Computed values

Compound, Space group, Method, Result
Ge3SiO8, Cmmm, HSEsol, E_f -2.08 eV per atom
NaF3, R-3m, r²SCAN, cell volume per atom 15.2 Å³/atom